* ordered GeTe0.5Se0.5 in R3m, No. 160, wavelength: 670, thickness: 2500, diameter: 30, bias: 5, gap: HSE06, bands: semilocal: AMSET (on r2SCAN's bands) electron mobility in the photodiode 300.0 cm² V⁻¹ s⁻¹, μp in the photodiode 173.7 cm² V⁻¹ s⁻¹
* RhTe2 in P-3m1, No. 164: LDA formation energy -0.4 eV/atom
* Al8Si15As9 in P-4m2, No. 115: r2SCAN, quasi-harmonic to first order r²SCAN orientation-averaged coefficient of linear thermal expansion at room temperature 3.9 ×10⁻⁶ K⁻¹, average linear thermal expansion coefficient from 300 to 1000 K calculated with r2SCAN 4.8 ×10⁻⁶ K⁻¹, r2SCAN Grüneisen parameter γ at room temperature 0.58, r2SCAN thermal pressure coefficient at room temperature 0.95 MPa/K
* Be3GeS5 in C2221, No. 20, temperature: 300, grain: 20: Boltzmann equation in the hybrid HSE06 direction-averaged lattice thermal conductivity κ_lat at room temperature from the HSE06 phonon BTE 23.81 W m-1 K-1, lattice contribution to the thermal conductivity at room temperature, minimized over direction (Boltzmann equation, HSE06 hybrid functional) 21.94 W m-1 K-1, κL,max/κL,min at room temperature (HSE06, BTE) 1.14, average phonon broadening relative to mode frequency at room temperature from the BTE with the HSE06 hybrid functional 0.50 %, coherence fraction κC/κL at room temperature (HSE06, BTE) 2.00 %, average lattice thermal conductivity at room temperature for a grain size of 20 nm (HSE06) 4.6 W m-1 K-1